Computed values

1. Si2Cl6 adsorbed at a hydroxylated β-Ga2O3(010) surface with 5.8 singly coordinated and 5.8 bridging OH per nm², adsorbed as the whole molecule, 0.73 per square nanometre: ωB97M-V//r²SCAN+rVV10 (remark: not checked against measurements; partly dissociated, with a bond stretched by over 18%; at best metastable, as a reacted form is lower in r2SCAN+rVV10; a bond of the surface opens) binding energy to the surface (negative if bound) -1.28 eV
2. monoclinic HfO2 (P21/c), Nb on Hf's site next to interstitial H, charge -1, C1 symmetry, local vibrational mode: the 3rd highest of 3: RPBE at r²SCAN's lattice harmonic frequency ω 957 cm⁻¹